{"formula": "In–O bond cleavage by F⁻ in the indium silicate cluster model In(OH)2(H2O)-OSi(OH)3 in aqueous solution", "case": "with 3 extra explicit water molecules and 1 M etchant, route where the new group first attaches to the metal", "xc": "ωB97M-V/C-PCM//B3LYP-D4", "remark": "this method missed its lab check; the change with temperature is unreliable; the metal has fewer neighbors than in many solids, so may react far more easily than its film; the metal may hold too few waters; ωB97M-V's barriers on metals are below measured ones; forms with a further bridge, which can be much lower, were left out", "log10 of the pseudo-first-order Eyring rate constant per bond in s⁻¹ at 80 °C and 1 mol/L etchant": 9.1}
{"formula": "aqueous Ta-O scission with F⁻ as the etching species (TaO(OH)2-OTaO(OH)2 cluster for Ta2O5)", "case": "with 3 extra explicit water molecules and 1 M etchant, route where the new group first attaches to the metal", "xc": "PBE0-D3(BJ)/SMD//B3LYP-D4", "remark": "this method missed its lab check; the metal has fewer neighbors than in many solids, so may react far more easily than its film; the metal may hold too few waters; ωB97M-V's barriers on metals are below measured ones; forms with a further bridge, which can be much lower, were left out", "log10 of the pseudo-first-order Eyring rate constant per bond in s⁻¹ at 25 °C and 1 mol/L etchant": 2.9}
{"formula": "aqueous Al–As oxidation reaction between H2O2 and the Al(OH)2(H2O)–AsH2 molecular cluster model of AlAs", "case": "3 extra explicit H2O, [etchant] = 1 M, multistep oxidation pathway", "xc": "r2SCAN-D4/SMD//B3LYP-D4", "remark": "this method missed its lab check; the change with temperature is unreliable; the metal has fewer neighbors than in many solids, so may react far more easily than its film; the metal may hold too few waters; ωB97M-V's barriers on metals are below measured ones", "log10 of the pseudo-first-order Eyring rate constant per bond in s⁻¹ at 80 °C and 1 mol/L etchant": 9.6}
{"formula": "the aqueous cleavage of the Zn-O bond of Zn(OH)(H2O)2-OSn(OH)3 (a cluster model of an oxide of In, Ga, Zn or Sn, such as IGZO or ITO) by oxalic acid", "case": "3 further explicit waters, etchant at 1 mol/L, a path on which the metal first binds the new group", "xc": "ωB97M-V/C-PCM//B3LYP-D4", "remark": "this method missed its lab check; the change with temperature is unreliable; the metal has fewer neighbors than in many solids, so may react far more easily than its film; the metal may hold too few waters; ωB97M-V's barriers on metals are below measured ones; forms with a further bridge, which can be much lower, were left out", "log10 of the pseudo-first-order Eyring rate constant per bond in s⁻¹ at 80 °C and 1 mol/L etchant": 11.8}
{"formula": "aqueous In–P oxidation reaction between H2O2 and the In(OH)2(H2O)–PH2 molecular cluster model of InP", "case": "multistep oxidation pathway, [etchant] = 1 M, without additional explicit water", "xc": "PBE0-D3(BJ)/SMD//B3LYP-D4", "remark": "this method missed its lab check; the change with temperature is unreliable; B3LYP-D4 and ωB97M-V disagree, so the saddle may be misplaced; the metal has fewer neighbors than in many solids, so may react far more easily than its film; the metal may hold too few waters; ωB97M-V's barriers on metals are below measured ones", "log10 of the pseudo-first-order Eyring rate constant per bond in s⁻¹ at 80 °C and 1 mol/L etchant": -5.1}
{"formula": "the aqueous cleavage of the In-O bond of In(OH)2(H2O)-OSn(OH)3 (a cluster model of an oxide of In, Ga, Zn or Sn, such as IGZO or ITO) by HF", "case": "3 further explicit waters, etchant at 1 mol/L, a path on which the metal first binds the new group", "xc": "ωB97M-V/SMD//B3LYP-D4", "remark": "this method missed its lab check; the change with temperature is unreliable; the metal has fewer neighbors than in many solids, so may react far more easily than its film; the metal may hold too few waters; ωB97M-V's barriers on metals are below measured ones; forms with a further bridge, which can be much lower, were left out", "log10 of the pseudo-first-order Eyring rate constant per bond in s⁻¹ at 80 °C and 1 mol/L etchant": 5.7}
{"formula": "Si–O bond cleavage in Si(OH)2F-OH by F⁻ in aqueous solution", "case": "explicit solvation by 3 further H2O, 1 mol dm⁻³ etchant, by an associative mechanism", "xc": "DLPNO-CCSD(T)/CBS//B3LYP-D4 plus ωB97M-V/SMD solvation", "remark": "this method missed its lab check", "log10 of the pseudo-first-order Eyring rate constant per bond in s⁻¹ at 25 °C and 1 mol/L etchant": -0.9}
{"formula": "aqueous-phase reaction of Si(OH)3-OH with water that breaks the Si–O bond", "case": "with 1 more explicit water, in pure H2O, adduct-forming associative path", "xc": "r2SCAN-D4/SMD//B3LYP-D4", "remark": "this method missed its lab check; the change with temperature is unreliable", "base-10 logarithm of the per-bond Eyring rate (s⁻¹) in neat water at 80 °C": -2.3, "base-10 logarithm of the per-bond Eyring rate (s⁻¹) in neat water at 160 °C": -1.0}
{"formula": "the aqueous oxidation of the Ge-Ge bond of Ge(OGeH3)3-GeH3 (a cluster model of germanium under its native oxide) by HO2⁻", "case": "3 further explicit waters, etchant at 1 mol/L, multistep oxidation", "xc": "r2SCAN-D4/SMD//B3LYP-D4", "remark": "this method missed its lab check; the change with temperature is unreliable; ωB97M-V's barriers for Ge and SiGe are far above those from measured etch rates", "log10 of the pseudo-first-order Eyring rate constant per bond in s⁻¹ at 80 °C and 1 mol/L etchant": 7.8}
{"formula": "Ge-Si bond-breaking step in wet etching of SiGe (modeled by the Ge(SiH3)(OH)F-SiH3 cluster) by liquid water", "case": "model with 3 extra explicit waters, reacting associatively in pure water", "xc": "ωB97M-V/C-PCM//B3LYP-D4", "remark": "this method missed its lab check; the change with temperature is unreliable; ωB97M-V's barriers for Ge and SiGe are far above those from measured etch rates", "base-10 logarithm of the per-bond Eyring rate (s⁻¹) in neat water at 80 °C": -13.5, "base-10 logarithm of the per-bond Eyring rate (s⁻¹) in neat water at 160 °C": -10.1}
{"formula": "aqueous cleavage of the Si-H bond of SiF3-H by HF2⁻ with NH4⁺", "case": "with 3 extra water molecules treated explicitly, 1 mol L⁻¹ preassembled etchant, via an associative pathway", "xc": "PBE0-D3(BJ)/SMD//B3LYP-D4", "remark": "this method missed its lab check; the change with temperature is unreliable; rough, as its top isn't a saddle", "decadic logarithm of the Eyring–Polanyi rate per bond in s⁻¹ at 80 °C with the pre-formed etchant complex at 1 mol dm⁻³": 6.6}
{"formula": "aqueous Mo-O scission with Cl⁻ as the etching species (MoO2(OH)-OMoO2OH cluster for MoO3)", "case": "with 3 extra explicit water molecules and 1 M etchant, route where the new group first attaches to the metal", "xc": "LC-ωPBE-D3(BJ)/SMD//B3LYP-D4", "remark": "this method missed its lab check; the change with temperature is unreliable; the vibrations don't confirm a saddle; the metal has fewer neighbors than in many solids, so may react far more easily than its film; the metal may hold too few waters; ωB97M-V's barriers on metals are below measured ones; forms with a further bridge, which can be much lower, were left out", "log10 of the pseudo-first-order Eyring rate constant per bond in s⁻¹ at 80 °C and 1 mol/L etchant": 6.8}
{"formula": "breaking of the Si-N bond by H2PO4⁻(aq) in SiN_x modeled as the cluster Si(NHSiH3)F2-NHSiH3", "case": "explicit solvation by 3 further H2O, 1 mol dm⁻³ etchant, by an associative mechanism", "xc": "LC-ωPBE-D3(BJ)/SMD//B3LYP-D4", "remark": "this method missed its lab check; the change with temperature is unreliable; ωB97M-V's Si-N barriers are far below those from measured etch rates", "log10 of the pseudo-first-order Eyring rate constant per bond in s⁻¹ at 80 °C and 1 mol/L etchant": 5.5, "log10 of the pseudo-first-order Eyring rate constant per bond in s⁻¹ at 160 °C and 1 mol/L etchant": 5.1}
{"formula": "cleavage of the Si–H bond in SiH(SiH3)F-H (Si cluster model) by aqueous OH⁻", "case": "explicit solvation by 3 further H2O, 1 mol dm⁻³ etchant, by an associative mechanism", "xc": "DLPNO-CCSD(T)/CBS//B3LYP-D4 plus ωB97M-V/SMD solvation", "remark": "this method missed its lab check; the change with temperature is unreliable; another path, with a much lower barrier, may be taken instead; rough, as its top isn't a saddle", "log10 of the pseudo-first-order Eyring rate constant per bond in s⁻¹ at 80 °C and 1 mol/L etchant": 6.4}
{"formula": "the aqueous cleavage of the In-As bond of In(OH)2(H2O)-AsH2 (a cluster model of InAs) by water", "case": "4 further explicit waters, in pure water, hydrolysis", "xc": "r2SCAN-D4/SMD//B3LYP-D4", "remark": "this method missed its lab check; the change with temperature is unreliable; the metal has fewer neighbors than in many solids, so may react far more easily than its film; the metal may hold too few waters; ωB97M-V's barriers on metals are below measured ones", "base-10 logarithm of the per-bond Eyring rate (s⁻¹) in neat water at 80 °C": -0.6, "base-10 logarithm of the per-bond Eyring rate (s⁻¹) in neat water at 160 °C": 1.0}
{"formula": "the aqueous cleavage of the Si-N bond of Si(NHSiH3)3-NH2 (a cluster model of silicon nitride) by HO2⁻ (keeping its O-O bond)", "case": "3 further explicit waters, etchant at 1 mol/L, associative path", "xc": "PBE0-D3(BJ)/SMD//B3LYP-D4", "remark": "this method missed its lab check; the change with temperature is unreliable; ωB97M-V's Si-N barriers are far below those from measured etch rates", "log10 of the pseudo-first-order Eyring rate constant per bond in s⁻¹ at 80 °C and 1 mol/L etchant": 5.1}
{"formula": "aqueous Ge–Si oxidation reaction between H2SO5 and the GeH2(OH)–SiH3 molecular cluster model of SiGe", "case": "extra explicit H2O: 3, etchant: 1 M and preassociated, oxidation: multistep", "xc": "LC-ωPBE-D3(BJ)/SMD//B3LYP-D4", "remark": "this method missed its lab check; the change with temperature is unreliable; ωB97M-V's barriers for Ge and SiGe are far above those from measured etch rates", "decadic logarithm of the Eyring–Polanyi rate per bond in s⁻¹ at 80 °C with the pre-formed etchant complex at 1 mol dm⁻³": -3.4, "decadic logarithm of the Eyring–Polanyi rate per bond in s⁻¹ at 130 °C with the pre-formed etchant complex at 1 mol dm⁻³": -2.6}
{"formula": "H3O⁺-assisted hydrolysis of Ti(OH)3–OTi(OH)3 (a cluster mimicking TiO2) at the Ti–O bond in water", "case": "3 more waters included explicitly, 1 mol dm⁻³ etchant, proceeds by hydrolysis", "xc": "r2SCAN-D4/SMD//B3LYP-D4", "remark": "this method missed its lab check; the change with temperature is unreliable; the metal has fewer neighbors than in many solids, so may react far more easily than its film; the metal may hold too few waters; ωB97M-V's barriers on metals are below measured ones; forms with a further bridge, which can be much lower, were left out", "log10 of the pseudo-first-order Eyring rate constant per bond in s⁻¹ at 80 °C and 1 mol/L etchant": 5.5, "log10 of the pseudo-first-order Eyring rate constant per bond in s⁻¹ at 160 °C and 1 mol/L etchant": 5.1}
{"formula": "Si–C bond cleavage in the low-k organosilicate cluster model Si(OH)2F–CH3 by F⁻ with NH4⁺ in aqueous solution", "case": "with 3 extra water molecules treated explicitly, 1 mol L⁻¹ preassembled etchant, via an associative pathway", "xc": "ωB97M-V/C-PCM//B3LYP-D4", "remark": "this method missed its lab check; the change with temperature is unreliable", "decadic logarithm of the Eyring–Polanyi rate per bond in s⁻¹ at 80 °C with the pre-formed etchant complex at 1 mol dm⁻³": -13.2}
{"formula": "aqueous-phase HF2⁻ attack cleaving the B–O linkage of a B(OH)2-OSi(OH)3 cluster representing borosilicate glass", "case": "explicit solvation by 6 further H2O, 1 mol dm⁻³ etchant, by an associative mechanism", "xc": "r2SCAN-D4/SMD//B3LYP-D4", "remark": "this method missed its lab check; the change with temperature is unreliable", "log10 of the pseudo-first-order Eyring rate constant per bond in s⁻¹ at 80 °C and 1 mol/L etchant": 7.6}
{"formula": "reaction in water in which HO2⁻ retains its O–O bond while cleaving the Si–N bond of a Si(CH2SiH3)(OH)2-NHSiH3 cluster used to model SiCN", "case": "explicit solvation by 3 further H2O, 1 mol dm⁻³ etchant, by an associative mechanism", "xc": "ωB97M-V/C-PCM//B3LYP-D4", "remark": "this method missed its lab check; the change with temperature is unreliable; ωB97M-V's Si-N barriers are far below those from measured etch rates", "log10 of the pseudo-first-order Eyring rate constant per bond in s⁻¹ at 80 °C and 1 mol/L etchant": 3.0}
{"formula": "the aqueous cleavage of the Si-N bond of SiF3-N(CH3)SiH3 (a cluster model of SiCN) by water (helped by H3PO4)", "case": "3 further explicit waters, etchant at 1 mol/L, associative path", "xc": "ωB97M-V/C-PCM//B3LYP-D4", "remark": "this method missed its lab check; the change with temperature is unreliable; ωB97M-V's Si-N barriers are far below those from measured etch rates", "log10 of the pseudo-first-order Eyring rate constant per bond in s⁻¹ at 80 °C and 1 mol/L etchant": 4.3, "log10 of the pseudo-first-order Eyring rate constant per bond in s⁻¹ at 160 °C and 1 mol/L etchant": 3.9}
{"formula": "aqueous-phase F⁻ attack that cleaves the Si–N bond of the SiN_x model cluster Si(NH2)2(OH)-NHSiH3", "case": "explicit solvation by 6 further H2O, 1 mol dm⁻³ etchant, by an associative mechanism", "xc": "LC-ωPBE-D3(BJ)/SMD//B3LYP-D4", "remark": "this method missed its lab check; the change with temperature is unreliable; ωB97M-V's Si-N barriers are far below those from measured etch rates", "log10 of the pseudo-first-order Eyring rate constant per bond in s⁻¹ at 80 °C and 1 mol/L etchant": 4.0}
{"formula": "the aqueous cleavage of the Ge-O bond of Ge(OH)3-OGe(OH)3 (a cluster model of GeO2) by F⁻", "case": "2 further explicit waters, etchant at 1 mol/L, associative path", "xc": "LC-ωPBE-D3(BJ)/SMD//B3LYP-D4", "remark": "this method missed its lab check; the change with temperature is unreliable", "log10 of the pseudo-first-order Eyring rate constant per bond in s⁻¹ at 80 °C and 1 mol/L etchant": 3.9}
{"formula": "cleavage of the Si–H bond in SiH(SiH3)2-H (Si cluster model) by aqueous HF2⁻", "case": "1 extra explicit H2O, 1 M etchant, associative mechanism", "xc": "ωB97M-V/SMD//B3LYP-D4", "remark": "this method missed its lab check; the change with temperature is unreliable; rough, as its top isn't a saddle; with so few waters the barrier may be far off", "log10 of the pseudo-first-order Eyring rate constant per bond in s⁻¹ at 80 °C and 1 mol/L etchant": -0.1}
{"formula": "HF attack on an In(OH)2(H2O)-PH2 cluster representing InP with In–P bond rupture in aqueous medium", "case": "no further explicit waters, etchant at 1 mol/L, a path on which the metal first binds the new group", "xc": "r2SCAN-D4/SMD//B3LYP-D4", "remark": "this method missed its lab check; the change with temperature is unreliable; the metal has fewer neighbors than in many solids, so may react far more easily than its film; the metal may hold too few waters; ωB97M-V's barriers on metals are below measured ones", "log10 of the pseudo-first-order Eyring rate constant per bond in s⁻¹ at 80 °C and 1 mol/L etchant": -1.5}
{"formula": "reaction of neutral HF with SiF3-CH2OH in water that breaks the Si-C bond (cluster model of an as-made or post-plasma low-k film)", "case": "explicit solvation by 3 further H2O, 1 mol dm⁻³ etchant, by an associative mechanism", "xc": "DLPNO-CCSD(T)/CBS//B3LYP-D4 plus ωB97M-V/SMD solvation", "remark": "this method missed its lab check; the change with temperature is unreliable", "log10 of the pseudo-first-order Eyring rate constant per bond in s⁻¹ at 80 °C and 1 mol/L etchant": -8.2}
{"formula": "aqueous cleavage of the Si-O bond of Si(C2H5)(CH3)2-OSiH3 (a cluster model of a silylated oxide or low-k film) by HF", "case": "3 additional explicit water molecules, 1 M etchant, direct pathway without adduct formation", "xc": "r2SCAN-D4/SMD//B3LYP-D4", "remark": "this method missed its lab check; the change with temperature is unreliable", "log10 of the pseudo-first-order Eyring rate constant per bond in s⁻¹ at 80 °C and 1 mol/L etchant": -3.4}
{"formula": "Si(SiH3)3-SiH3 silicon model cluster with its Si-Si bond oxidized by H2O2 + F⁻ in aqueous solution", "case": "extra explicit H2O: 3, etchant: 1 M and preassociated, oxidation: multistep", "xc": "PBE0-D3(BJ)/SMD//B3LYP-D4", "remark": "this method missed its lab check; the change with temperature is unreliable", "decadic logarithm of the Eyring–Polanyi rate per bond in s⁻¹ at 80 °C with the pre-formed etchant complex at 1 mol dm⁻³": -1.4}
{"formula": "the aqueous cleavage of the Sn-O bond of Sn(OH)2F-OSn(OH)3 (a cluster model of SnO2) by HF2⁻", "case": "3 further explicit waters, etchant at 1 mol/L, a path on which the metal first binds the new group", "xc": "r2SCAN-D4/SMD//B3LYP-D4", "remark": "this method missed its lab check; the change with temperature is unreliable; the metal has fewer neighbors than in many solids, so may react far more easily than its film; the metal may hold too few waters; ωB97M-V's barriers on metals are below measured ones; forms with a further bridge, which can be much lower, were left out", "log10 of the pseudo-first-order Eyring rate constant per bond in s⁻¹ at 80 °C and 1 mol/L etchant": 1.0}
{"formula": "the aqueous cleavage of the Si-N bond of Si(NHSiH3)(NH2)2-NH2 (a cluster model of silicon nitride) by H2F3⁻", "case": "3 further explicit waters, etchant at 1 mol/L, associative path", "xc": "ωB97M-V/C-PCM//B3LYP-D4", "remark": "this method missed its lab check; the change with temperature is unreliable; ωB97M-V's Si-N barriers are far below those from measured etch rates", "log10 of the pseudo-first-order Eyring rate constant per bond in s⁻¹ at 80 °C and 1 mol/L etchant": 6.2}
{"formula": "wet-etch step cleaving the Ge-H bond of GeH2(GeH3)-H (Ge cluster model) with OH⁻ and N(CH3)4⁺ in water", "case": "3 extra explicit H2O, [preassociated etchant] = 1 M, direct route, no adduct", "xc": "PBE0-D3(BJ)/SMD//B3LYP-D4", "remark": "this method missed its lab check; the change with temperature is unreliable; rough, as its top isn't a saddle; ωB97M-V's barriers for Ge and SiGe are far above those from measured etch rates", "decadic logarithm of the Eyring–Polanyi rate per bond in s⁻¹ at 80 °C with the pre-formed etchant complex at 1 mol dm⁻³": -5.1}